First-principles data

- TiW2C2 (R-3m), (01-18) surface: r2SCAN work function Φ 3.95 eV
- PtBe (P213), (201) surface: r2SCAN work function Φ 5.04 eV
- monoclinic NiCu4Ge (P21/m), (100) facet, spin polarization neglected: r2SCAN work function Φ 4.75 eV
- NbCoCuIn (F-43m), (110) surface: r2SCAN work function Φ 4.71 eV